DFT results

ωB97M-V//ωB97X-D3(BJ) gives gaseous FeF2 (name: iron difluoride) a Fe 4s weight in the excess-electron MO of the relaxed anion of 58 %, a Fe 3d weight in the excess-electron MO of the relaxed anion of 38 % and a root-mean-square radius of the excess electron's orbital at the optimized anion geometry of 1.8 angstrom.